{"formula": "PbTiCSn", "sg": "P3m1", "case": "at 2 gigapascals", "xc": "rev-vdW-DF2", "relative volume variation [%]": -2.728}
{"formula": "AlB5P6", "sg": "P-62m", "case": "at 6 GPa", "xc": "PBE+D3(BJ)", "relative volume variation [%]": -12.89}
{"formula": "YbSnWO6", "sg": "P4mm", "case": "at 6 gigapascals", "xc": "PBEsol", "relative volume variation [%]": -3.086}
{"formula": "BaSrTi2O6", "sg": "P4/mmm", "case": "at 6 gigapascals", "xc": "PBE", "relative volume variation [%]": -3.286}
{"formula": "Bi5Sb3", "sg": "R3m", "case": "at 3 gigapascals", "xc": "r2SCAN", "relative volume variation [%]": -7.682}
{"formula": "Na2PbSnO4", "sg": "P-6m2", "case": "at 10 gigapascals", "xc": "PBE", "relative volume variation [%]": -11.42}
{"formula": "CdIn2GeO6", "sg": "P-6m2", "case": "at 5 gigapascals", "xc": "r2SCAN", "relative volume variation [%]": -3.574}
{"formula": "ordered Sn0.5Si0.5O2", "sg": "R-3m", "case": "at 2 gigapascals", "xc": "r2SCAN", "relative volume variation [%]": -1.661}
{"formula": "NbWMo2Se8", "sg": "P3m1", "case": "at 4 gigapascals", "xc": "PBE+D3(BJ)", "relative volume variation [%]": -6.059}
{"formula": "GaBP2", "sg": "P-4m2", "case": "at 15 gigapascals", "xc": "PBEsol", "relative volume variation [%]": -9.845}
{"formula": "RuCo2NiSi8", "sg": "P4/mmm", "case": "at 8 gigapascals", "xc": "PBEsol", "relative volume variation [%]": -3.884}
{"formula": "MoNbSe4", "sg": "P-6m2", "case": "at 4 gigapascals", "xc": "PBE+D3(BJ)", "relative volume variation [%]": -6.195}
{"formula": "Sn3Si4C3Ge4", "sg": "R3m", "case": "at 4 gigapascals", "xc": "r²SCAN+rVV10", "relative volume variation [%]": -5.292}
{"formula": "Fe2Si", "sg": "P63/mmc", "case": "at 6 gigapascals", "xc": "PBEsol", "relative volume variation [%]": -2.615}
{"formula": "Ni3Fe", "sg": "R-3m", "case": "at 12 gigapascals", "xc": "PBEsol", "relative volume variation [%]": -4.883}
{"formula": "alpha-quartz SiO2", "sg": "P3221", "case": "at 5 gigapascals", "xc": "PBE", "relative volume variation [%]": -11.19}
{"formula": "Hf3SSe5", "sg": "P3m1", "case": "at 1 GPa", "xc": "PBE+D3(BJ)", "relative volume variation [%]": -2.664}
{"formula": "LiBiGe2O6", "sg": "P4/mmm", "case": "at 3 gigapascals", "xc": "PBE", "relative volume variation [%]": -1.659}
{"formula": "Pb2SnNbO6", "sg": "P4/mmm", "case": "at 5 GPa", "xc": "LDA", "relative volume variation [%]": -2.952}
{"formula": "GaAlO3", "sg": "R32", "case": "at 7.5 gigapascals", "xc": "PBE", "relative volume variation [%]": -3.219}
{"formula": "paraelectric LiNbO3", "sg": "R-3c", "case": "at 20 GPa", "xc": "PBE", "relative volume variation [%]": -10.06}
{"formula": "Bi2STe2", "sg": "R3m", "case": "at 3 GPa", "xc": "PBE+D3(BJ)", "relative volume variation [%]": -5.871}
{"formula": "ZnSnN2", "sg": "R3m", "case": "at 9 gigapascals", "xc": "PBEsol", "relative volume variation [%]": -5.455}
{"formula": "Au6GaAlH12", "sg": "R-3m", "case": "at 2 gigapascals", "xc": "rev-vdW-DF2", "relative volume variation [%]": -10.86}